Simulation summary

r²SCAN predicts that H at the asymmetric 61.9° grain boundary (1 -5 5)/(-7 -1 1) (Σ17) in fluorite CoSi2 (lowest-energy configuration from the search, coverage 3.96 nm⁻²) (remark: may depend on the cell's size) has a d_min(H-Co) of 1.58 Å and an average Voronoi volume of the H solute atoms of 10.2 Å^3.